Simulation summary

crystal	system	functional	remark	oxygen-17 quadrupolar coupling C_Q [MHz]	asymmetry η_Q of the quadrupole coupling tensor
InGaZnO4 (amorphous, low density, 5.53 g/cm³)	O atom (neighbours Ga at 1.82 Å (which has 4 O), Zn at 1.94 Å (4 O), In at 2.13 Å (4 O); 2.93 Å from the defect) at an O vacancy holding one H (charge -1; as H on metal; the missing O was bonded to 1 In and 2 Ga; nearest metals Ga at 1.6 Å, In at 2.1 Å, Ga at 2.5 Å, Zn at 3.4 Å and In at 3.5 Å)	HSE06 on r²SCAN geometries	such values missed their lab check; a learned potential made the glass; metals trap two of the electrons, and in HSE06 such forms are almost never as stable as charge +1; includes a lasting rearrangement of the glass	6.10	0.41